Relaxed structures from a DFT study of these cases:
- an O vacancy with 2 N in place of 2 O beside it near the interface of monoclinic HfO2(001) on amorphous SiO2
- an O vacancy near the interface of monoclinic HfO2(001) on amorphous SiO2

They can include metastable forms and reference structures, such as a clean host or a free molecule. Learned potentials proposed many of the starting structures, and made any amorphous part.

A periodic cell (Hf50N2O175Si39, charge +1, net moment 1 μB), relaxed in r2SCAN:
266
Lattice="11.4649 0 0 0.1224 11.5557 0 0 0 26.6217" pbc="T T T"
O 10.534 1.82 0.1
O 0.562 4.07 0.055
O 2.943 8.639 0.131
O 7.981 8.823 0.088
O 3.497 11.317 0.093
O 1.229 6.728 0.23
O 6.209 4.149 0.29
O 2.834 2.292 0.519
O 9.691 5.299 0.513
O 7.506 0.247 0.617
O 0.645 9.312 0.556
Hf 5.734 11.396 0.659
O 5.508 6.993 0.773
Hf 3.595 6.772 0.974
Hf 10.044 9.015 0.968
Hf 0.829 2.235 1.212
Hf 7.816 4.494 1.224
Hf 9.177 0.783 1.394
Hf 4.785 3.186 1.371
Hf 0.183 5.578 1.575
Hf 2.473 10.109 1.564
Hf 6.878 7.993 1.657
O 1.249 0.319 1.781
O 8.367 2.691 1.802
O 3.667 4.885 1.756
O 5.906 9.731 1.881
O 10.684 7.35 1.992
O 5.54 1.456 2.367
O 7.81 6.175 2.445
O 10.197 10.698 2.409
O 0.979 3.775 2.542
O 3.358 8.365 2.59
O 10.874 1.755 2.743
O 8.671 8.685 2.704
O 6.359 4.034 2.812
O 1.745 6.284 2.813
O 3.924 10.983 2.785
O 3.62 2.864 3.246
O 10.389 5.122 3.23
O 8.201 0.568 3.28
O 1.326 9.759 3.3
O 5.969 7.602 3.499
Hf 0.286 0.018 3.653
Hf 7.211 2.307 3.667
Hf 2.691 4.628 3.684
Hf 9.558 6.985 3.688
Hf 4.911 9.364 3.741
Hf 4.051 1.067 4.026
Hf 10.931 3.363 4.141
Hf 6.387 5.703 4.145
Hf 1.846 7.941 4.123
Hf 8.744 10.314 4.082
O 2.012 0.816 4.409
O 8.924 3.046 4.499
O 4.388 5.421 4.461
O 11.292 7.599 4.539
O 6.729 10.059 4.454
O 5.945 1.336 5.049
O 1.383 3.649 5.102
O 8.285 5.947 5.091
O 10.625 10.562 5.056
O 3.725 8.268 5.161
O 9.011 8.414 5.342
O 11.226 1.485 5.355
O 6.668 3.806 5.376
O 2.131 6.096 5.404
O 4.449 10.745 5.352
O 3.679 2.05 5.933
O 10.569 4.406 5.938
O 1.448 8.967 5.946
O 8.366 11.329 5.924
O 6.026 6.616 6.04
Hf 1.677 1.751 6.282
Hf 8.556 4.083 6.315
Hf 10.922 8.659 6.308
Hf 6.364 10.998 6.277
Hf 4 6.395 6.35
Hf 9.984 0.436 6.709
Hf 5.402 2.784 6.708
Hf 7.761 7.389 6.74
Hf 3.188 9.685 6.731
Hf 0.847 5.072 6.754
O 2.178 11.451 7.03
O 9.068 2.269 7.135
O 4.444 4.561 7.12
O 6.795 9.171 7.095
O 11.367 6.864 7.172
O 6.327 1.084 7.686
O 1.739 3.376 7.712
O 8.633 5.704 7.718
O 10.98 10.309 7.657
O 4.087 7.993 7.754
O 4.879 10.577 7.938
O 0.189 1.307 8
O 7.106 3.663 7.978
O 2.525 5.951 8.022
O 9.423 8.251 7.982
O 8.903 0.108 8.524
O 2.133 9.36 8.541
O 4.417 2.493 8.578
O 11.196 4.703 8.582
O 6.745 7.107 8.657
Hf 8.016 1.914 8.892
Hf 5.754 8.867 8.936
Hf 1.176 11.134 8.895
Hf 3.424 4.264 8.953
Hf 10.287 6.551 8.972
Hf 4.892 0.651 9.276
Hf 0.27 2.923 9.346
Hf 9.465 9.849 9.337
Hf 7.142 5.269 9.372
Hf 2.588 7.577 9.415
O 2.847 0.37 9.574
O 5.16 4.999 9.833
O 0.598 7.099 9.816
O 7.47 9.608 9.766
O 9.743 2.449 9.862
O 11.363 10.086 10.19
O 6.779 0.893 10.337
O 2.127 3.215 10.286
O 9.002 5.481 10.313
O 4.498 7.822 10.357
O 7.383 3.406 10.531
O 5.207 10.324 10.537
O 2.919 5.64 10.641
O 0.564 1.007 10.715
O 9.726 7.93 10.651
O 4.54 1.618 11.108
O 2.137 8.8 11.118
O 11.366 3.965 11.201
O 9.104 11.013 11.154
Hf 2.548 1.336 11.359
Hf 9.344 3.792 11.392
O 6.782 6.218 11.484
Hf 4.786 6.026 11.619
Hf 0.14 8.13 11.611
Hf 7.132 10.531 11.65
Hf 6.396 2.247 11.901
Hf 3.829 9.615 11.852
Hf 10.857 11.314 11.912
Hf 1.646 4.635 12.062
O 2.705 11.181 12.273
Hf 8.419 7.092 12.406
O 7.591 8.858 12.445
O 5.202 3.975 12.526
O 1.475 6.789 12.502
O 10.936 9.584 12.689
O 2.713 2.948 12.808
N 8.318 2.688 12.895
O 4.054 7.83 12.892
O 7.45 0.556 13.025
O 9.283 4.901 13.065
O 10.477 6.963 13.132
O 5.327 10.686 13.114
O 3.368 5.538 13.328
Si 2.739 7.051 13.492
O 5.038 1.787 13.608
Si 4.148 3.228 13.554
O 0.47 4.709 13.638
N 10.268 0.79 13.779
Si 8.641 1.362 13.942
Si 10.562 5.487 13.919
Si 4.908 0.24 14.268
O 7.944 6.874 14.327
O 0.896 10.44 14.397
O 2.194 7.974 14.707
O 3.396 0.141 14.786
Si 11.282 0.111 14.998
O 3.889 3.565 15.072
Si 1.362 9.206 15.376
O 5.888 0.277 15.536
O 8.084 1.62 15.455
O 10.321 5.249 15.493
O 8.884 8.895 15.712
O 1.042 0.912 15.761
Si 8.052 7.493 15.802
O 11.483 8.628 16.033
Si 2.424 0.056 16.079
O 10.399 11.036 16.093
Si 6.727 1.407 16.358
O 6.591 7.777 16.405
O 2.285 10.031 16.426
O 5.889 2.807 16.547
Si 4.523 3.711 16.549
Si 10.167 9.479 16.473
O 4.658 5.308 16.774
Si 10.084 5.649 17.044
O 8.767 6.576 16.953
O 3.235 0.652 17.326
O 11.388 6.458 17.543
O 3.406 3.225 17.607
O 4.445 7.825 17.724
O 7.044 0.812 17.822
Si 6.001 8.323 17.799
O 6.382 9.88 17.873
Si 4.049 6.259 17.959
O 9.903 4.45 18.147
O 2.458 6.146 18.106
O 9.987 9.447 18.058
Si 2.954 1.869 18.353
O 1.389 1.822 18.711
Si 0.988 6.319 18.744
Si 6.94 11.082 18.804
O 10.734 0.204 19.172
O 6.588 7.665 19.172
O 4.807 5.724 19.285
Si 9.931 10.432 19.337
O 8.361 10.797 19.55
O 3.893 1.724 19.636
Si 10.604 4.224 19.626
O 0.567 5.006 19.602
O 0.907 7.651 19.639
Si 0.246 1.359 19.766
O 5.768 11.294 19.89
O 10.799 2.668 19.992
Si 6.053 6.417 20.048
O 7.276 5.399 20.272
O 10.604 9.537 20.508
O 1.781 9.959 20.496
Si 4.692 0.779 20.665
Si 0.605 8.836 20.664
O 9.72 4.831 20.838
O 1.004 0.85 21.12
O 3.542 0.017 21.541
O 5.734 1.705 21.469
Si 8.261 4.972 21.485
O 5.458 6.825 21.508
Si 2.09 11.159 21.561
O 5.194 4.193 22
O 7.71 3.541 22.074
O 0.645 8.297 22.189
Si 6.207 2.971 22.331
Si 5.036 5.699 22.591
O 8.268 6.144 22.632
O 1.65 10.583 23.032
O 3.551 5.838 23.146
Si 0.764 9.267 23.471
O 6.077 2.436 23.866
O 6.017 5.819 23.874
Si 7.421 6.582 23.961
O 10.776 9.718 23.993
O 7.163 8.153 24.226
O 10.202 0.652 24.316
O 11.249 2.968 24.417
O 1.76 4.615 24.383
O 8.305 10.419 24.5
O 3.565 1.421 24.587
Si 3.255 5.153 24.59
O 10.774 5.504 24.748
O 1.411 8.403 24.66
Si 9.841 10.734 24.803
Si 4.85 2.412 24.891
O 4.198 3.878 24.956
Si 0.365 4.335 25.061
Si 11.133 1.587 25.199
O 8.204 6.017 25.271
Si 7.309 9.393 25.273
O 1.171 1.071 25.683
O 3.483 6.196 25.745
O 5.976 10.175 25.71
Si 9.737 6.213 25.759
Si 2.805 1.088 25.98
O 10.195 7.718 26.011
Si 1.441 8.216 26.244
O 5.27 1.812 26.361
O 10.014 10.755 26.425

A periodic cell (Hf50N2O175Si39, charge +1, net moment 1 μB), relaxed in r2SCAN:
266
Lattice="11.4649 0 0 0.1224 11.5557 0 0 0 26.6217" pbc="T T T"
O 0.532 4.088 0.042
O 10.491 1.846 0.093
O 2.892 8.648 0.082
O 7.95 8.851 0.112
O 3.453 11.33 0.081
O 1.181 6.74 0.203
O 6.166 4.17 0.314
O 2.792 2.307 0.504
O 9.657 5.308 0.533
O 0.601 9.321 0.501
O 7.458 0.269 0.619
O 5.48 7.029 0.74
Hf 5.687 11.413 0.675
Hf 3.571 6.794 0.942
Hf 10.011 9.027 0.968
Hf 0.787 2.249 1.203
Hf 7.776 4.504 1.246
Hf 9.135 0.796 1.389
Hf 4.736 3.196 1.37
Hf 2.42 10.111 1.534
Hf 0.148 5.596 1.571
Hf 6.843 7.998 1.672
O 1.2 0.325 1.762
O 8.325 2.699 1.816
O 3.64 4.916 1.757
O 5.881 9.741 1.893
O 10.652 7.37 2.005
O 5.491 1.464 2.361
O 10.147 10.705 2.397
O 0.932 3.789 2.53
O 7.769 6.18 2.469
O 3.31 8.373 2.563
O 10.828 1.767 2.726
O 8.634 8.682 2.728
O 6.324 4.036 2.846
O 1.696 6.288 2.818
O 3.879 10.984 2.764
O 3.559 2.865 3.218
O 10.342 5.131 3.229
O 8.158 0.569 3.285
O 1.264 9.752 3.264
O 5.899 7.586 3.491
Hf 0.231 0.02 3.632
Hf 7.177 2.309 3.689
Hf 2.651 4.635 3.679
Hf 9.519 6.985 3.708
Hf 4.86 9.366 3.735
Hf 4.008 1.071 4.009
Hf 10.878 3.371 4.135
Hf 1.798 7.951 4.114
Hf 8.691 10.315 4.088
Hf 6.348 5.706 4.177
O 1.964 0.811 4.389
O 8.877 3.058 4.519
O 4.352 5.39 4.495
O 6.681 10.035 4.465
O 11.254 7.57 4.568
O 5.895 1.331 5.039
O 10.57 10.566 5.039
O 1.328 3.66 5.082
O 8.247 5.944 5.128
O 3.676 8.263 5.159
O 11.166 1.483 5.312
O 4.399 10.743 5.34
O 6.639 3.805 5.444
O 2.097 6.106 5.412
O 8.975 8.401 5.387
O 3.63 2.084 5.892
O 1.391 9.003 5.909
O 8.306 11.312 5.935
O 10.524 4.407 5.956
O 5.985 6.633 6.056
Hf 1.621 1.762 6.24
Hf 10.882 8.655 6.328
Hf 6.31 10.975 6.288
Hf 8.519 4.074 6.371
Hf 3.962 6.38 6.37
Hf 9.93 0.438 6.692
Hf 5.345 2.757 6.72
Hf 3.136 9.672 6.724
Hf 0.799 5.109 6.753
Hf 7.732 7.357 6.79
O 2.177 11.47 7.014
O 8.976 2.242 7.14
O 6.754 9.143 7.125
O 4.436 4.57 7.168
O 11.363 6.908 7.245
O 10.906 10.306 7.635
O 6.245 1.063 7.669
O 1.694 3.399 7.679
O 8.604 5.68 7.785
O 4.036 7.981 7.778
O 0.141 1.331 7.886
O 4.809 10.539 7.924
O 2.479 5.947 8.043
O 7.074 3.63 8.127
O 9.38 8.22 8.064
O 4.298 2.445 8.534
O 2.032 9.327 8.504
O 8.867 0.102 8.552
O 11.179 4.765 8.581
O 6.679 7.035 8.709
Hf 1.126 11.149 8.833
Hf 7.965 1.878 8.941
Hf 5.692 8.824 8.936
Hf 3.386 4.248 8.969
Hf 10.279 6.562 9.072
Hf 4.725 0.605 9.258
Hf 0.257 2.951 9.266
Hf 2.524 7.583 9.445
Hf 9.421 9.842 9.378
Hf 7.153 5.244 9.495
O 2.736 0.287 9.65
O 9.712 2.474 9.824
O 7.417 9.552 9.755
O 5.147 4.852 9.943
O 0.553 7.164 9.975
O 11.278 10.226 10.193
O 6.608 0.874 10.276
O 2.083 3.221 10.269
O 0.502 1.105 10.433
O 9.014 5.492 10.421
O 4.46 7.757 10.418
O 5.146 10.249 10.506
O 2.878 5.659 10.628
O 7.442 3.327 10.827
O 9.748 8.04 10.791
O 4.341 1.669 11.052
O 11.349 4.003 11.122
O 2.14 8.861 11.112
O 8.969 10.975 11.219
Hf 2.312 1.274 11.514
O 6.738 6.172 11.53
Hf 9.434 3.66 11.555
Hf 4.742 5.983 11.637
Hf 7.073 10.464 11.586
Hf 10.625 0.241 11.691
Hf 6.057 2.195 11.804
Hf 0.18 8.325 11.751
Hf 3.868 9.492 11.917
Hf 1.598 4.664 12.01
O 3.018 11.168 12.301
Hf 8.427 7.064 12.387
O 7.507 8.786 12.404
O 5.165 3.886 12.642
O 1.49 6.883 12.588
O 11.268 10.115 12.691
N 9.663 1.923 12.795
O 2.6 2.982 12.79
N 0.753 0.706 13.039
O 7.209 0.939 12.999
O 9.25 4.91 13.129
O 4.01 7.754 13.056
O 5.5 10.63 13.056
O 10.483 7.062 13.168
O 3.338 5.405 13.265
O 4.731 1.639 13.614
Si 4.004 3.179 13.589
O 0.413 4.757 13.576
Si 2.738 6.886 13.629
Si 8.486 1.499 13.825
Si 10.542 5.561 13.943
O 1.584 9.542 14.159
Si 0.647 10.977 14.19
Si 4.976 0.096 14.251
O 8.063 6.93 14.361
O 10.593 10.89 14.915
O 3.844 11.034 14.996
O 3.798 3.523 15.107
O 2.271 7.251 15.136
O 6.086 0.29 15.404
O 8.156 1.776 15.365
O 10.422 5.367 15.543
Si 1.58 8.671 15.548
O 1.278 0.101 15.555
O 8.881 9.058 15.688
Si 8.16 7.6 15.813
O 11.483 8.618 15.96
Si 10.293 9.741 16.029
Si 2.751 11.059 16.186
Si 6.797 1.415 16.303
O 6.684 7.781 16.421
O 5.921 2.77 16.464
Si 4.517 3.609 16.542
O 2.459 9.505 16.625
O 4.728 5.181 16.8
O 8.945 6.78 16.996
Si 10.224 5.803 17.095
O 3.24 0.354 17.403
O 10.273 10.399 17.486
O 3.45 2.994 17.566
O 0.086 6.575 17.609
O 7.134 0.79 17.742
O 4.501 7.734 17.675
Si 6.02 8.317 17.78
O 6.285 9.905 17.814
Si 4.144 6.173 17.952
O 2.566 5.981 18.107
O 10.016 4.617 18.218
Si 2.98 1.654 18.331
O 1.419 1.693 18.706
Si 6.997 11.044 18.721
Si 1.165 6.362 18.791
Si 10.053 10.576 19.068
O 6.603 7.73 19.188
O 4.922 5.697 19.285
O 8.446 10.636 19.328
O 10.684 0.364 19.527
O 3.932 1.586 19.612
O 1.34 7.711 19.641
Si 10.693 4.363 19.708
O 0.635 5.166 19.737
Si 0.342 1.457 19.897
O 10.74 9.351 19.879
O 5.936 11.304 19.907
O 10.984 2.825 20.058
Si 6.108 6.464 20.067
O 7.354 5.485 20.312
Si 0.717 8.915 20.492
O 1.795 10.137 20.459
Si 4.793 0.739 20.672
O 9.767 4.89 20.925
O 1.177 1.007 21.232
O 5.789 1.743 21.438
Si 8.297 5.025 21.544
O 5.46 6.855 21.509
Si 2.183 11.235 21.605
O 3.79 11.534 21.588
O 5.2 4.218 21.974
O 0.526 8.479 22.045
O 7.72 3.593 22.107
Si 6.216 3.005 22.329
Si 5.023 5.717 22.575
O 8.273 6.183 22.702
O 1.7 10.6 23.038
O 3.53 5.845 23.113
Si 0.734 9.319 23.411
O 6.041 2.456 23.855
O 5.985 5.825 23.874
Si 7.379 6.597 24.006
O 10.766 9.79 23.968
O 10.134 0.693 24.319
O 7.109 8.163 24.266
O 11.224 2.988 24.403
O 1.709 4.667 24.357
O 8.273 10.418 24.501
O 3.527 1.43 24.574
Si 3.216 5.17 24.559
O 1.338 8.386 24.586
O 10.707 5.508 24.751
Si 9.804 10.764 24.801
Si 4.809 2.425 24.878
O 4.148 3.888 24.93
Si 0.326 4.359 25.051
Si 11.088 1.614 25.193
O 8.139 6.024 25.328
Si 7.273 9.413 25.296
O 1.126 1.084 25.668
O 3.45 6.21 25.717
O 5.94 10.197 25.725
Si 9.687 6.218 25.776
Si 2.762 1.1 25.966
O 10.143 7.727 26.008
Si 1.391 8.219 26.184
O 5.228 1.833 26.353
O 9.975 10.776 26.422

A periodic cell (Hf50N2O175Si39, charge +2), relaxed in r2SCAN:
266
Lattice="11.4649 0 0 0.1224 11.5557 0 0 0 26.6217" pbc="T T T"
O 0.55 4.064 0.018
O 10.479 1.829 0.076
O 2.884 8.626 0.083
O 7.934 8.833 0.108
O 3.435 11.298 0.079
O 1.182 6.713 0.203
O 6.096 4.139 0.281
O 2.765 2.268 0.491
O 9.648 5.255 0.543
O 0.58 9.284 0.496
O 7.436 0.243 0.591
Hf 5.667 11.38 0.623
O 5.466 6.977 0.73
Hf 3.552 6.753 0.898
Hf 9.986 8.993 0.951
Hf 0.766 2.209 1.188
Hf 7.719 4.477 1.196
Hf 9.108 0.771 1.364
Hf 4.68 3.163 1.35
Hf 2.385 10.074 1.529
Hf 0.116 5.557 1.553
O 3.57 4.88 1.739
Hf 6.804 7.984 1.652
O 1.168 0.291 1.771
O 8.271 2.672 1.786
O 5.81 9.712 1.867
O 10.616 7.334 2.001
O 5.436 1.426 2.349
O 7.723 6.141 2.442
O 10.101 10.671 2.389
O 0.877 3.746 2.521
O 3.254 8.321 2.554
O 10.784 1.721 2.721
O 8.589 8.646 2.717
O 6.263 4.003 2.8
O 1.625 6.241 2.835
O 3.808 10.933 2.794
O 3.488 2.815 3.21
O 10.298 5.087 3.224
O 8.104 0.53 3.258
O 1.204 9.702 3.257
O 5.858 7.554 3.477
Hf 7.096 2.259 3.639
Hf 0.293 11.521 3.624
Hf 2.579 4.587 3.666
Hf 9.463 6.934 3.68
Hf 4.795 9.315 3.724
Hf 3.933 1.026 4.002
Hf 10.815 3.323 4.114
Hf 6.284 5.661 4.129
Hf 1.731 7.905 4.097
Hf 8.629 10.28 4.065
O 1.896 0.735 4.42
O 6.614 10.006 4.446
O 8.809 2.996 4.495
O 4.282 5.359 4.457
O 11.186 7.521 4.572
O 5.819 1.28 5.028
O 10.501 10.512 5.043
O 1.257 3.594 5.09
O 8.174 5.891 5.105
O 3.596 8.211 5.14
O 11.1 1.43 5.337
O 6.546 3.743 5.374
O 2.015 6.034 5.415
O 8.901 8.351 5.376
O 4.33 10.681 5.362
O 3.545 2.017 5.893
O 10.441 4.355 5.936
O 1.316 8.951 5.919
O 8.231 11.278 5.914
O 5.91 6.556 6.033
Hf 1.548 1.688 6.256
Hf 8.431 4.011 6.304
Hf 3.887 6.314 6.329
Hf 10.806 8.58 6.318
Hf 6.237 10.928 6.271
Hf 9.854 0.382 6.682
Hf 5.266 2.709 6.682
Hf 0.717 5.008 6.743
Hf 3.057 9.62 6.717
Hf 7.642 7.314 6.752
O 8.917 2.202 7.144
O 4.303 4.486 7.13
O 6.644 9.085 7.085
O 2.108 11.421 7.091
O 11.269 6.809 7.246
O 10.82 10.246 7.649
O 6.157 1.016 7.672
O 1.596 3.307 7.712
O 3.935 7.914 7.728
O 8.508 5.613 7.769
O 0.043 1.239 7.962
O 6.951 3.587 7.988
O 2.377 5.859 8.034
O 9.303 8.146 8.04
O 4.726 10.488 7.972
O 8.741 0.032 8.511
O 4.208 2.38 8.542
O 1.948 9.249 8.516
O 11.051 4.614 8.586
O 6.591 7 8.666
Hf 7.81 1.818 8.868
Hf 3.272 4.16 8.948
Hf 5.584 8.763 8.906
Hf 1.038 11.067 8.892
Hf 10.152 6.428 9.025
Hf 4.636 0.568 9.306
Hf 0.128 2.825 9.33
Hf 9.348 9.795 9.298
Hf 7.036 5.16 9.384
Hf 2.388 7.472 9.361
O 7.341 9.467 9.693
O 2.673 0.149 9.764
O 5.027 4.923 9.812
O 9.575 2.341 9.875
O 0.435 6.961 9.933
O 11.193 9.988 10.189
O 6.539 0.812 10.291
O 1.949 3.121 10.3
O 4.273 7.742 10.318
O 8.889 5.283 10.419
O 0.425 0.888 10.57
O 7.221 3.29 10.557
O 2.76 5.571 10.649
O 5.065 10.183 10.604
O 9.553 7.836 10.78
O 4.253 1.633 11.093
O 1.907 8.743 11.092
O 11.182 3.883 11.219
O 8.92 10.968 11.158
Hf 9.173 3.525 11.418
Hf 4.655 5.968 11.546
O 6.66 6.213 11.491
Hf 7.041 10.439 11.466
Hf 2.258 1.258 11.569
Hf 11.447 8.011 11.721
Hf 3.56 9.452 11.778
Hf 6.033 2.151 11.867
Hf 10.772 11.276 11.878
Hf 1.464 4.56 11.999
O 5.114 4.023 12.441
Hf 8.231 7.131 12.396
O 7.335 8.843 12.517
O 2.928 11.166 12.45
O 1.367 6.778 12.707
O 7.929 2.244 12.819
O 2.615 3.012 12.808
O 10.9 9.538 12.782
O 5.989 0.078 12.878
O 3.893 7.773 12.919
O 10.232 6.372 12.97
N 10.28 1.339 13.202
N 0.254 0.89 13.338
O 3.34 5.399 13.297
Si 3.983 3.536 13.574
O 9.465 3.925 13.556
Si 2.696 6.889 13.635
O 4.851 2.027 13.706
O 0.56 4.547 13.742
Si 9.103 2.295 13.996
Si 10.565 5.116 14.023
Si 5.321 0.56 14.286
O 1.52 9.956 14.329
O 8.05 6.827 14.368
Si 0.769 11.423 14.669
O 4.291 11.223 14.933
O 3.908 3.775 15.137
O 2.388 7.52 15.081
O 6.476 0.738 15.359
O 8.524 2.24 15.516
O 9.277 8.877 15.453
O 10.868 11.049 15.47
O 1.773 0.566 15.622
O 10.37 5.098 15.607
Si 1.776 8.95 15.595
Si 8.343 7.571 15.783
Si 10.46 9.66 16.222
Si 3.206 11.316 16.162
Si 7.132 1.839 16.34
O 0.343 8.739 16.287
O 6.152 3.139 16.461
Si 4.695 3.89 16.538
O 6.944 7.956 16.466
O 2.807 9.782 16.542
O 4.802 5.482 16.755
O 9.099 6.744 16.974
Si 10.303 5.681 17.117
O 3.697 0.598 17.388
O 0.273 6.34 17.434
O 3.705 3.228 17.617
O 4.746 7.981 17.736
O 9.976 9.993 17.703
O 7.295 1.097 17.766
Si 6.296 8.504 17.837
O 6.635 10.082 17.807
Si 4.313 6.43 17.984
O 2.738 6.295 18.242
Si 3.233 1.861 18.327
O 10.046 4.608 18.319
O 1.643 1.795 18.574
Si 1.216 6.395 18.746
Si 7.139 11.329 18.719
O 10.933 0.405 19.104
O 5.146 5.844 19.235
Si 10.069 10.685 19.156
O 6.828 7.872 19.253
O 0.998 7.785 19.507
O 8.532 11.065 19.511
Si 0.523 1.469 19.71
O 4.005 1.811 19.723
O 0.749 5.18 19.712
Si 10.814 4.352 19.76
O 5.93 11.466 19.772
O 11.147 2.803 20.007
Si 6.306 6.574 20.087
O 10.704 9.635 20.205
O 7.536 5.572 20.344
O 1.9 10.027 20.446
Si 0.675 8.953 20.539
Si 4.843 0.825 20.678
O 9.906 4.825 21.016
O 1.253 0.928 21.066
O 5.884 1.708 21.524
O 5.582 6.878 21.52
Si 2.253 11.187 21.537
O 3.85 11.532 21.524
Si 8.417 5.023 21.59
O 5.269 4.216 21.91
O 7.784 3.604 22.126
O 0.596 8.425 22.07
Si 6.279 3.022 22.351
Si 5.081 5.707 22.528
O 8.365 6.154 22.776
O 1.733 10.602 22.987
O 3.578 5.827 23.051
Si 0.779 9.318 23.403
O 6.056 2.519 23.89
O 6.016 5.764 23.854
Si 7.396 6.548 24.029
O 10.812 9.795 23.964
O 10.112 0.682 24.311
O 1.683 4.738 24.305
O 7.111 8.112 24.274
O 11.273 2.956 24.38
Si 3.212 5.179 24.499
O 8.29 10.366 24.477
O 3.524 1.401 24.559
O 1.366 8.386 24.587
O 10.667 5.452 24.751
Si 9.813 10.741 24.784
Si 4.791 2.425 24.866
O 4.083 3.866 24.906
Si 0.335 4.344 25.028
Si 11.087 1.592 25.174
Si 7.277 9.38 25.274
O 8.102 5.974 25.388
O 1.113 1.033 25.663
O 3.458 6.218 25.661
O 5.939 10.167 25.685
Si 9.667 6.167 25.787
Si 2.751 1.064 25.946
O 10.123 7.679 26.007
Si 1.386 8.194 26.179
O 5.196 1.807 26.341
O 9.965 10.751 26.412
